First-principles data

According to r2SCAN+U+rVV10, Cs3Mo2Cl9 (P63/mmc) (at 300 K) has a lattice thermal conductivity (a) of 0.59 W/(m K), a lattice thermal conductivity (b) of 0.59 W/(m K) and a lattice thermal conductivity (c) of 0.55 W/(m K). At the r2SCAN+rVV10 level, MgSn2Se4 (C2/m, monoclinic) (absolute temperature 300 K) shows a frequency below which heat is carried in 100 nm grains (50%) of 41 cm-1 and a frequency below which heat is carried in 100 nm grains (90%) of 115 cm-1.